Within r2SCAN+rVV10, the reaction Ru(dmpd)2 → C14H21Ru* + H* (by C-H scission; Ru(dmpd)2 = bis(2,4-dimethylpentadienyl)ruthenium) at a full inhibitor layer of butanethiol (bound by BuSH → C4H9S* + ½ H2; 5.7 per nm²), less one molecule per cell, on bare (0001) face of ruthenium (simulation cell cross-section 1.57 nm²) (remark: an unconfirmed saddle) is found to have a reacting C···H separation at the transition state of 1.77 Å, a reacting H···Ru separation at the transition state of 1.80 Å and a reacting C···Ru separation at the transition state of 3.43 Å.